Simulation summary

Compound	Space group	Method	Shear modulus μ [GPa]	Modulus of elasticity [GPa]	Poisson ratio (ν)	Theoretical density [g/cm3]	Hydrostatic bulk modulus [GPa]	Elastic anisotropy (universal index)
Sn<sub>3</sub>PdIr<sub>2</sub>Sc<sub>3</sub>	P-62m	r²SCAN	66.0	170	0.29	9.67	130	0.45